Simulation summary

With PBEsol, we obtain for Cd8Ge (space group I4/mmm) a D(E) averaged from about 0.2 eV below to about 0.2 eV above EF of 0.283 states/eV per atom.
With TPSS, we obtain for SrCdW2O8 (space group I-4) an E_form of -2.17 eV atom⁻¹.